crystal	space group	system	method	remark	VBM depth below vacuum [eV]
ZrGe2O6	C2/c	(11-1) surface, ending in O over Ge, from the bulk band edges	r2SCAN	-	8.57
BiGaPt₂Ti₂ (101) surface	I4̄2d, #122	TiBi-terminated, with Pt beneath, from the bulk band edges	HSE06	-	4.55
CaSiTeO₆ (112̄0) surface	P312, #149	O-terminated, with O and O beneath, from the bulk band edges	r2SCAN	-	8.26
Cs₂Ca₃S₄O₁₆ (100) surface	P2₁/c, #14	O-terminated, with SO₂ beneath, from the bulk band edges	r2SCAN	-	7.60
Li₂Cs₂GeO₄ (101) surface	P1̄, #2	Li-terminated, with 2 Cs beneath, from the bulk band edges	r2SCAN	-	3.71
MnZnBaF₆ (101̄1) surface	P312, #149	F-terminated, with F and Zn beneath, from the bulk band edges	HSE06	-	6.77
TiBa₃S₅ (110) surface	I4/mcm, #140	Ba₂S₂-terminated, with Ba beneath, from the bulk band edges	HSE06	-	5.03
BaAs₂ (010) surface	Pc, #7	terminated by a half-occupied layer of Ba, with 2 As, Ba and As beneath, from the bulk band edges	r2SCAN+rVV10	-	3.07
Sr2V3O8	C2/m	(100) surface, ending in Sr over 4 O, from the bulk band edges	HSE06	The ionisation energy lies outside the usual range, so it may be wrong	2.68
Ca4GeN4	P-1	(010) surface, ending in Ca over Ca and N, from the bulk band edges	r2SCAN	The ionisation energy lies outside the usual range, so it may be wrong	1.69
Mg3Ta2O8	C2/c	(001) surface, ending in half a plane of Mg over 2 O, from the bulk band edges	HSE06	-	8.39
chromium pentafluoride (100) surface	Pbcm, #57	F-terminated, with F and Cr beneath, from the bulk band edges	r2SCAN+U+rVV10	-	9.29
In₂F₃ (201̄) surface	C2/m, #12	F-terminated, with In beneath, from the bulk band edges	HSE06	-	5.20
PtY₂BaO₅ (100) surface	P4/mbm, #127	Y-terminated, with 2 O beneath, from the bulk band edges	HSE06	-	4.39
FeSi-type osmium monosilicide (111) surface	P2₁3, #198	Os-terminated, with 3 Si beneath, from the bulk band edges	HSE06	-	4.94
tungsten trioxide (001) surface	Pbcm, #57	terminated by a half-occupied layer of O, with WO₂ beneath, from the bulk band edges	HSE06	-	8.62